crystal	symmetry	case	functional	remark	result
Si–C bond cleavage by HF in the low-k organosilicate cluster model Si(OH)F$_2$-CH$_3$ in aqueous solution	-	3 additional explicit H₂O, etchant at 1 mol L⁻¹, associative reaction path	PBE0-D3(BJ)/SMD//B3LYP-D4	this method missed its lab check	G(product complex) − G(separated reactants) at 25 °C -59.1 kJ/mol
MoN	Pnma, No. 62	interstitial B diffusion, in its equilibrium configuration B kicks out a host N atom and occupies its site	PBEsol on rescaled r2SCAN geometries	not checked against measurements	activation energy for migration in the (100) plane neglecting zero-point energy 1.41 eV; activation energy for migration in the (100) plane including r2SCAN zero-point energy 1.40 eV
Al(CH$_3$)$_3$ adsorbed on the N(CH$_3$)$_2$-precovered Al-terminated Al$_3$Ti(110) surface (3.6 N(CH$_3$)$_2$/nm²)	-	in-plane cell area 1.4 nm²	optB88-vdW//rev-vdW-DF2	the same calculation in rev-vdW-DF2 missed its lab check on clean surfaces; an adsorbed state may be short-lived; it may split as it lands; it binds differently on the clean surface	E$_{ads}$ − E$_{ads}$(clean surface), positive if weaker 0.21 eV
amorphous gallium-zinc oxide (1:2 Ga:Zn)	-	Ga atom (neighbours O at 1.85, 1.87 and 1.88 Å; H at 1.65 Å; nearest metal Zn at 2.97 Å; 1.65 Å from the defect) at an O vacancy holding two H (charge +2; as one H on metal and a hydroxyl; the missing O was bonded to 1 Ga and 3 Zn; nearest metals Ga at 1.7 Å, Zn at 2.1 Å, Zn at 2.3 Å, Zn at 2.9 Å and Ga at 3.4 Å)	r2SCAN	such values missed their lab check; a learned potential made the glass	⁷¹Ga quadrupolar coupling constant C_Q -11.7 MHz; electric field gradient asymmetry parameter 0.62